Computed values

Task: estimate the r²SCAN result for Ca₂NbN₃ (Cmc2₁).
Answer: first-neighbor distance r(Nb–N) 1.92 Å and first-neighbor distance r(Ca–N) 2.37 Å

Task: estimate the r²SCAN result for the 237Np Mössbauer spectrum of Ba2NpO5 (C2/c).
Answer: Np isomer shift δ (vs. NpAl₂) -60 mm/s